Calculated properties

When FeIr4Cd3 intermetallic in P4/mmm is calculated with DFT (PBEsol), the magnetic moment is 0.49 μB per atom. We ran hybrid DFT (HSE06) on GdSn intermetallic in Pm-3m and found that its magnetic moment is 3.75 μB per atom.